| Formula | Symmetry | System | Functional | Calculated energy band gap [eV] | experiment |
|---|---|---|---|---|---|
| Al$_{5}$PBi$_{2}$Sb$_{2}$ | R3m, No. 160 | under biaxial strain of +0.8% in the (0001) plane | LDA | 0.00 | - |
| rhombohedral potassium niobate | R3m, No. 160 | under biaxial strain of +1% in the (10$\bar{1}$0) plane | LDA | 2.20 | - |
| ZrTiHf2O8 | Immm | on the lattice of ZrTiGe2O8 | B1WC | 4.41 | - |
| GaAg$_{2}$BSe$_{3}$S | P1, No. 1 | - | r²SCAN+D3(BJ) | 1.66 | - |
| HgLiNaSiSe$_{4}$ | I$\bar{4}$, No. 82 | - | HSE06 | 1.81 | - |
| Ag$_{2}$CuSr$_{3}$As$_{3}$ | R32, No. 155 | - | r2SCAN | 0.00 | - |
| wolframite InTaO4 | P2/c | +4.5% shear strain between [100] and [010] | r2SCAN | 4.26 | - |
| ZrBi$_{2}$SrO$_{6}$ | R3, No. 146 | under 4 GPa pressure | AM05 | 3.12 | - |
| niobium nitride | I4$_{1}$md, No. 109 | - | PBE0 | 1.49 | NbN (phase not stated): band gap = 0 eV (a metal, no gap) |
| HgAgNaGeSSe$_{3}$ | P1, No. 1 | - | HSE06 | 1.22 | - |
| CaLa2Ga3 | P4/mmm | +2.4% uniaxial strain along [001] | BEEF-vdW | 0.00 | - |
| ordered Mg$_{0.4}$Zn$_{0.6}$O | Imm2, No. 44 | - | RS-DDH | 4.09 | Mg0.4Zn0.6O (alloy, wurtzite, P63mc): optical gap = 4.35 eV (film, 298 K, direct-gap plot, excitonic edge, barrier layer, optical transmittance) |
| SnPt$_{2}$AgSr | I$\bar{4}$m2, No. 119 | using the SrMgPt$_{2}$Sn cell parameters | r2SCAN | 0.00 | - |
| Cu$_{2}$NiCo$_{2}$La | Cccm, No. 66 | - | PBEsol | 0.00 | - |
| Mo3Ru2Cu3 | P-4m2 | - | rev-vdW-DF2 | 0.00 | - |
| Pb4CdSe2Te3 | R3m | - | PBEsol | 0.42 | - |